Calculated properties

According to HSE06 on r2SCAN geometries, In-doped Si (Fd-3m, 3.9×10²⁰ cm⁻³, 0.781 at.% substitutional In) (neutral dopants arranged periodically, fixed undoped r2SCAN cell, without spin-orbit interaction) (remark: not checked against measurements) has a shift on doping of the lowest level into which the valence band edge splits of -0.349 eV, a spectral weight of the lowest level into which the valence band edge splits of 22 %, a shift on doping of the second-lowest level into which the valence band edge splits of 0.172 eV and a spectral weight of the second-lowest level into which the valence band edge splits of 76 %.
At the PBEsol level, Ti diffusion along the Σ17 (530)[001] symmetric tilt grain boundary in bcc Mo (remark: the same calculation in r2SCAN missed its lab check) shows a migration barrier of the pair of substitutional Ti and a vacancy on Mo sites (along [001]) of 1.74 eV, a migration barrier of the pair of substitutional Ti and a vacancy on Mo sites (along [3-50]) of 1.82 eV and a migration barrier of the Ti interstitial or interstitialcy (along [001]) of 1.19 eV.